Computed values

| formula | space group | system | functional | result |
|---|---|---|---|---|
| Fe5PtCoNi3 intermetallic | P4mm | -0.8% biaxial strain parallel to (001) | r2SCAN | density of states within about 0.2 eV of the Fermi energy 0.673 states/eV per atom; spin polarisation in the vicinity of the Fermi level -62.35 %; largest single-site spin moment (m_max) 3.128 μ_B |
| NiAgSn8 intermetallic | C222 | - | r2SCAN | density of states within about 0.2 eV of the Fermi energy 0.396 states/eV per atom |
| Co3Cu | P-6m2 | - | mBEEF | density of states within about 0.2 eV of the Fermi energy 0.796 states/eV per atom; average band velocity magnitude at EF 3.275 10⁵ m/s; spin polarisation in the vicinity of the Fermi level -65.46 %; largest single-site spin moment (m_max) 1.810 μ_B |
| La2AsTe | P63/mmc | - | MS0 | density of states within about 0.2 eV of the Fermi energy 0.500 states/eV per atom |